When magnesium substituted for ruthenium at the coincidence interface of RuAl(110) and oxygen-terminated alpha-quartz SiO₂(0001) (one impurity atom per 1.26 nm², near-coincidence match of 10:6 surface cells, in-plane rotation 0°, misfit accommodated by straining SiO₂ 1.1% and -1%) is calculated with GGA-PBEsol (remark: not checked against measurements; an idealized interface, with no sites tried inside the SiO2; the partner has distorted; the interface was relaxed in a higher electronic state), the segregation energy at the most stable site, relative to a substitutional site in bulk RuAl (negative = favorable segregation) is -3.31 eV.